Simulation summary

| formula | space group | system | functional | RMS displacement of Rb along one axis at 298 K (r2SCAN) [Å] |
|---|---|---|---|---|
| trigonal RbSc3Hf2N6 | #164 | element: Rb | r2SCAN, harmonic | 0.09 |